Simulation summary

polar orthorhombic ZrO<sub>2</sub>, point defect Ag<sub>i</sub> by DD-RSH-CAM (remark: a lower state may be missing; the carriers may be the host's own; less sure for a partly filled d or f shell; this method missed its lab check) => trap level E<sub>t</sub> − E<sub>v</sub> (3+/2+) 1.32 eV, trap depth E<sub>c</sub> − E<sub>t</sub> (3+/2+) 5.15 eV, trap level E<sub>t</sub> − E<sub>v</sub> (2+/+) 1.89 eV, trap depth E<sub>c</sub> − E<sub>t</sub> (2+/+) 4.58 eV, trap level E<sub>t</sub> − E<sub>v</sub> (+/−) 5.08 eV, trap depth E<sub>c</sub> − E<sub>t</sub> (+/−) 1.39 eV
zinc-blende SiGe (F-43m), Y on Si's site, an ordered alloy, in its lowest form at each charge by DFT (r2SCAN) (remark: not checked against measurements) => relaxation volume for q = -1, E<sub>F</sub> at the VBM 13.3 Å3, relaxation volume for q = -1, E<sub>F</sub> at the CBM 16.1 Å3, gradient of formation energy against tensile biaxial strain, (001) plane, charge -1, p-type limit (E<sub>F</sub> at VBM) -91 meV/%, rate of change of the formation energy with uniaxial-stress tensile strain along [110], q = -1, Fermi energy at the valence band edge, lowest value over orientations -59 meV/%, strain coefficient of the formation energy (tension positive) for uniaxial loading along [110] with free lateral relaxation, most positive over orientations, charge -1, Fermi level at E<sub>V</sub> -29 meV/%
Mg-doped m-Hf<sub>0.5</sub>Zr<sub>0.5</sub>O<sub>2</sub> (P21/c), 6.25 cat% Mg, with 3.12% compensating O vacancies, in-plane cell vectors of the polar phase's (001) plane scaled by -2% biaxial strain, own orientation of lowest energy, one special quasi-random Hf<sub>15</sub>Zr<sub>15</sub>Mg<sub>2</sub>O<sub>62</sub> cell by r2SCAN+rVV10 (remark: not checked against measurements) => direction-averaged clamped-strain static permittivity 17.2, strain-clamped static relative permittivity normal to the film, longest cell axis out of plane and unique twofold axis in plane 15.4, average high-frequency dielectric constant ε<sub>∞</sub> 4.61, minimum principal static dielectric constant (clamped, constant strain) 15.3, intermediate principal value of the clamped static dielectric tensor 18.0, highest principal component of the static clamped-strain permittivity 18.4
amorphous In-Ga-Zn-O (In:Ga:Zn = 1:2:1), O atom (bonded to 1 In, 2 Ga and 1 Zn; 3.74 Å from the defect) at interstitial H (charge +1; as a hydroxyl; nearest metals Zn at 2.5 Å, Zn at 2.5 Å, Zn at 2.5 Å, Ga at 3.2 Å and Ga at 3.2 Å) by DFT (r2SCAN) (remark: not checked against measurements; a learned potential made the glass; without the cell's charged background, about 0.2 eV higher per unit of positive charge; with the core hole its sign may differ) => initial-state contribution to the O 1s binding energy shift from the average over O atoms in the defect-free film 0.17 eV, O 1s BE shift (initial state only, same atom, defective minus pristine) 0.05 eV
gaseous FeCpCl(CO), name: carbonylchloro(cyclopentadienyl)iron by ωB97M-V//ωB97X-D3(BJ) (remark: a ground state's spin is unsure) => Fe 3d component of the MO hosting the attached electron after geometry relaxation of the anion 70 %, C 2p component of the MO hosting the attached electron after geometry relaxation of the anion 14 %, O 2p component of the MO hosting the attached electron after geometry relaxation of the anion 7 %, Cl 3p component of the MO hosting the attached electron after geometry relaxation of the anion 5 %, root-mean-square (RMS) radius of the orbital occupied by the extra electron in the geometry-optimized anion 1.5 Å
interstitial Ca in amorphous SiO<sub>2</sub>, E<sub>F</sub> − E<sub>VBM</sub> = E<sub>g</sub>/2 by DD-PBE0 on r2SCAN geometries (remark: not checked against measurements; a learned potential made the glass) => lowest-energy charge state 2 e
HCl + Ti(OH)<sub>2</sub>(OOH)(NHTi(OH)<sub>3</sub>) → TiCl(OH)<sub>2</sub>(OOH) + Ti(OH)<sub>3</sub>(NH<sub>2</sub>) (in water), undissociated species, c = 1 mol/L, pure H2O as implicit solvent only by r2SCAN-D4/SMD//B3LYP-D4 (remark: checked against only a few measurements) => ΔG of reaction (25 °C) -80.9 kJ mol⁻¹
attack of HF(aq) that breaks the Si–N bond of Si(NHSiH<sub>3</sub>)<sub>2</sub>(NH<sub>2</sub>)-NHSiH<sub>3</sub> (a cluster representing silicon nitride), associative attack at 1 molar etchant, with 3 more water molecules included explicitly by ωB97M-V/C-PCM//B3LYP-D4 (remark: this method missed its lab check) => relative Gibbs energy of the pre-reactive complex (25 °C, separated reactants as zero) 10.0 kJ mol⁻¹, Gibbs energy of activation Δ‡G for TS1 measured from the isolated reactants (formation of the Si-F bond, 25 °C) 26.5 kJ mol⁻¹, ΔG(INT1, adduct) at 25 °C relative to separated reactants -37.7 kJ mol⁻¹, Gibbs free energy of TS2 (2 H transfers) relative to the separated reactants at 25 °C 31.1 kJ mol⁻¹, Gibbs energy ΔG of the 2nd intermediate (addition complex) relative to the infinitely separated reactants at 25 °C -5.7 kJ mol⁻¹, Gibbs free energy of TS3 (Si-N bond cleavage) relative to the separated reactants at 25 °C -3.2 kJ mol⁻¹